Calculated properties

## Au_5/InP(110) (clean surface), lowest-energy structure found, unreacted with the surface
GGA-PBEsol results
remark: the same calculation in r2SCAN+rVV10 missed its lab check; may include a change of the surface itself; rests on an intact structure that is metastable against reacting with the surface; the flat form isn't level
formation energy per atom with respect to bulk metal: 0.55 eV
energy released per atom on forming the adsorbed cluster from free gas-phase atoms (positive if exothermic): 3.18 eV
binding energy relative to separate adsorbed clusters of 3 and 2 atoms (positive if bound): -0.02 eV

## 2-atom Pd cluster on bare distorted cubic TaN(100), lowest-energy structure found, unreacted with the surface
r2SCAN+rVV10 results
remark: this method missed its lab check; the slab's magnetism may be an artefact; this method wrongly makes the bulk metal magnetic; a soft, vacancy-free slab, unlike the real crystal
formation energy per atom with respect to bulk metal: 0.92 eV

## a 2-atom Rh cluster on bare monoclinic ZrO2(-111), lowest form found, unreacted with the surface
rev-vdW-DF2 results
remark: the same calculation in r2SCAN+rVV10 missed its lab check
formation energy per atom with respect to bulk metal: 2.44 eV
energy released per atom on forming the adsorbed cluster from free gas-phase atoms (positive if exothermic): 3.67 eV

## a 6-atom Rh cluster on β-Si3N4(10-10) with 4.5 NH2 and 4.5 NH per nm², lowest form found, unreacted with the surface
r2SCAN+rVV10 results
remark: this method missed its lab check; may include a change of the surface itself; an atom lies within the surface
formation energy per atom with respect to bulk metal: 2.21 eV
energy released per atom on forming the adsorbed cluster from free gas-phase atoms (positive if exothermic): 3.58 eV
binding energy relative to separate adsorbed clusters of 4 and 2 atoms (positive if bound): 3.41 eV
binding energy relative to separate adsorbed clusters of 3 and 3 atoms (positive if bound): 3.83 eV

## a 2-atom Zn cluster on monolayer 1T-SnS2, lowest form found, unreacted with the surface
r2SCAN+rVV10 results
remark: this method missed its lab check
formation energy per atom with respect to bulk metal: 0.91 eV
energy released per atom on forming the adsorbed cluster from free gas-phase atoms (positive if exothermic): 0.78 eV

## Co_6 on TiN(111) where O fully occupies the sites of the next N layer and one O in three carries H, lowest-energy structure found, unreacted with the surface
r2SCAN+rVV10 results
remark: this method missed its lab check; a larger cell may hold a lower, longer shape; rests on an intact structure that is metastable against reacting with the surface; an idealized termination; the reference is hcp Co, though this method puts fcc lower
formation energy per atom with respect to bulk metal: 1.95 eV

## 6-atom cobalt cluster on the bare (110) surface of rutile TiO2, lowest-energy structure found, unreacted with the surface
rev-vdW-DF2 results
remark: the same calculation in r2SCAN+rVV10 missed its lab check; another search's cluster is lower in this method; depends on the slab's thickness
formation energy per atom with respect to bulk metal: 1.61 eV
energy released per atom on forming the adsorbed cluster from free gas-phase atoms (positive if exothermic): 3.56 eV

## Re 3-mer on clean Ge(100) reconstructed p(2×2) with buckled dimers, lowest-energy isomer located, incl. any surface reaction
GGA-PBEsol results
remark: the same calculation in r2SCAN+rVV10 missed its lab check; may include a change of the surface itself; an atom lies within the surface; the lowest form lies wholly beneath the top layer; it reacts with the surface, and a lower structure may well be missing
formation energy per atom with respect to bulk metal: 1.17 eV
energy released per atom on forming the adsorbed cluster from free gas-phase atoms (positive if exothermic): 7.62 eV